DFT results

InGa₄Al₂Sb₇ (#160)
functional: MACE-MPA-0 (machine-learned potential)
C44: 20.51 GPa
isotropic Poisson ratio (VRH): 0.288
empirically predicted hardness H_V: 3.588 GPa
speed of sound (longitudinal, polycrystalline): 3.986 km/s
shear sound speed (polycrystalline): 2.175 km/s
Debye temperature from elastic constants: 230.6 K

W₃Si₂ (#127), in the Nb₃Si₂ lattice
functional: PET-OMat-S (machine-learned potential)
C44: 68.68 GPa
isotropic Poisson ratio (VRH): 0.393
speed of sound (longitudinal, polycrystalline): 3.898 km/s
shear sound speed (polycrystalline): 1.635 km/s
Debye temperature from elastic constants: 218.1 K

Ca₆Pt₂Au (#162)
functional: PET-OMat-S (machine-learned potential)
C44: 15.49 GPa
isotropic Poisson ratio (VRH): 0.308
speed of sound (longitudinal, polycrystalline): 2.948 km/s
shear sound speed (polycrystalline): 1.552 km/s
Debye temperature from elastic constants: 161.3 K

U2PN2 (I4/mmm)
functional: PBEsol
C44: -14.86 GPa

Au₂PBi (#122)
functional: PET-OMAD-S (machine-learned potential)
C44: 26.11 GPa
isotropic Poisson ratio (VRH): 0.410

CrV₃C₂N₂ (#187)
functional: MACE-MPA-0 (machine-learned potential)
C44: 95.01 GPa
isotropic Poisson ratio (VRH): 0.320
speed of sound (longitudinal, polycrystalline): 8.617 km/s
shear sound speed (polycrystalline): 4.433 km/s
Debye temperature from elastic constants: 709.1 K

IrGe₂ (#225)
functional: BEEF-vdW
C44: 24.49 GPa
isotropic Poisson ratio (VRH): 0.417
speed of sound (longitudinal, polycrystalline): 3.922 km/s
shear sound speed (polycrystalline): 1.479 km/s
Debye temperature from elastic constants: 190.6 K

K2MgCoH6 (P-3m1)
functional: MACE-MPA-0 (machine-learned potential)
C44: 7.98 GPa
isotropic Poisson ratio (VRH): 0.268
speed of sound (longitudinal, polycrystalline): 4.825 km/s
shear sound speed (polycrystalline): 2.716 km/s
Debye temperature from elastic constants: 378.7 K